Computed values

SiCl4 adsorbed on Si-CH3-terminated a-SiO2 (4.1 Si-CH3 nm⁻²), non-dissociative adsorption, θ = 0.69 nm⁻² by RPA@PBEsol//r²SCAN+rVV10 (remark: not checked against measurements; one small patch, and a learned potential made the glass; at best metastable, as a reacted form is lower in r2SCAN+rVV10) => adsorption energy, defined as E(adsorbate/surface) − E(surface) − E(free adsorbate) -0.31 eV